Calculated properties

[MACE-MPA-0 (machine-learned potential)] HfTiN2 (Pmmn), (001) surface, 5.3 Å film: surface energy = 2.26 J/m2